Simulation summary

- Cd₅SeS₄ (space group Cmc2₁), wavelength: 850, thickness: 600, diameter: 5, bias: 1.2, gap: HSE06, bands: hse06: HSE06, with r2SCAN's spin-orbit correction computed band gap energy Eg of the photodiode material 2.04 eV
- Li₄Sn₅O₁₂ (space group C2/c), temperature: 300, mass of: Sn, mass: 47.9: Boltzmann equation in r2SCAN+U, with Sn's mass set to 47.9 Tr(κph)/3 at T = 300 K from the phonon Boltzmann equation at the r2SCAN+U level, with one atomic species assigned a different mass 5.34 W m⁻¹ K⁻¹, lattice thermal conductivity along the most conductive direction at 300 K from the Boltzmann transport equation (r2SCAN+U, atomic mass of one element changed) 6.56 W m⁻¹ K⁻¹, smallest principal value of the lattice thermal conductivity tensor at 300 K from the Boltzmann transport equation with r²SCAN+U and a modified mass for one element 4.14 W m⁻¹ K⁻¹, lattice thermal conductivity anisotropy ratio κ_max/κ_min at 300 K (BTE, r2SCAN+U, one element's mass changed) 1.59, average isotopically pure lattice thermal conductivity at 300 K (BTE, r2SCAN+U, atomic mass of one element modified) 5.38 W m⁻¹ K⁻¹, mean fractional linewidth ⟨Γ/ω⟩ at T = 300 K from the phonon BTE (r2SCAN+U, one element assigned a different mass) 2.33 %
- Hg₃Bi₄Sb₂ (space group P1̄): r2SCAN+rVV10 volume per atom 31 Å^3/atom
- NaTaN₂ (space group I4̄2d): r2SCAN shear modulus G 38 GPa, Young's modulus 97 GPa
- Ho3Pt7Ge4 (space group C2/m): linear response in r2SCAN λe-ph 0.56
- MoTeSe (space group P3̄m1): r2SCAN computed EP at the smallest direct gap 1.60 eV
- TaMn3 (space group Fm-3m): r2SCAN magnetic moment per atom 0.3 μB per atom
- HgCd₃Te₄ (space group I4̄2m): DD-RSH-CAM with spin-orbit coupling computed E_gap 1.2 eV [measured: Cd0.75Hg0.25Te (alloy, F-43m): optical gap = 1.15 eV (film, electrodeposited as x = 0.72, annealed at 300 C with Hg loss, optical absorption)]
- Nd₂HgO₄ (space group C2/m): HSE06 (remark: 4f levels left out) computed Eg^dir 3.86 eV
- sodium ferrite (space group P6₃/mmc): r2SCAN+U formation energy from the elements -1.8 eV atom⁻¹ [measured: NaFeO2 (phase not stated): formation enthalpy = -706.1 kJ/mol (298.15 K)]
- Fe₄Ir (space group I4/m): r2SCAN+rVV10 formation energy from the elements -0.1 eV atom⁻¹
- Nb2SiTe4 (space group P-1): r2SCAN+rVV10 volumetric mass density 6.65 g/cc, energy above the convex hull of competing phases -29 meV per atom, E_coh 4.62 eV atom⁻¹
- Ag2CdSiTe3S (space group Cm): HSEsol computed E_gap 1.1 eV
- P₄O₇S (space group P1̄): r2SCAN+rVV10 compression modulus 12 GPa
- Zr₃SiO (space group Cmcm): anisotropic Eliashberg theory in r2SCAN superconducting transition temperature from anisotropic Eliashberg theory in r2SCAN, including any correction for spin-orbit coupling 0.0 K
- Mg₃Al₂Se₆ (space group R3): Boltzmann equation in r2SCAN+rVV10 coherence fraction κC/(κP + κC) at 300 K from r2SCAN BTE calculations 2.26 %, lattice thermal conductivity anisotropy ratio κ_max/κ_min at 300 K (BTE, r2SCAN) 1.08, κ_lat along the lowest-conductivity axis (T = 300 K, BTE, r²SCAN) 4.32 W m⁻¹ K⁻¹, average phonon linewidth-to-frequency ratio at 300 K from the Boltzmann transport equation with r2SCAN 1.17 %, direction-averaged lattice thermal conductivity κL at 300 K from dispersion-corrected r2SCAN 4.43 W m⁻¹ K⁻¹
- BaRh₂Ga₂ (space group Fddd), (111) facet: r2SCAN workfunction 2.7 eV
- Ni₃PdSi₄ (space group P2₁/m): r2SCAN transport spin polarisation Pt (negative for minority spin) 0.00 %, smallest unscreened plasma frequency for any polarisation direction 4.36 eV, ωp (maximum over directions) 5.42 eV, resistivity–MFP product 13.7 10⁻¹⁶ Ω m², ρλ along the best axis 11.1 10⁻¹⁶ Ω m², ρλ figure of merit along the least favorable axis 18.2 10⁻¹⁶ Ω m²
- beta-copper pyrovanadate, (011) facet: r2SCAN VBM depth below vacuum 7.7 eV
- PrRe4Si2 (space group Cmmm): r2SCAN compression modulus 177 GPa
- DyFe₂B₂ (space group I4/mmm), (103) facet: r2SCAN workfunction 3.3 eV
- Co₃Ni (space group Pm3̄m): r2SCAN avg. imaginary dielectric constant from band-to-band transitions (800–2500 nm) 35.3, average 700–1350 nm optical absorption per particle volume for a small spherical nanoparticle in water 3.6 μm² per μm³, average 400–700 nm optical absorption per particle volume for a small spherical nanoparticle in water 13.3 μm² per μm³
- Y₃GaS₆ (space group Cmc2₁): phonons at Γ and the response to a field (r2SCAN) relative permittivity εr (static, AMSET input) 12.8, ħω_po 38 meV
- TiSn₄O₁₀ (space group P1̄), gap: own, wavelength: 633, pitch: 285, height: 316: Meep, on r2SCAN flat-lens zone efficiency at λ = 633 nm 38.2 %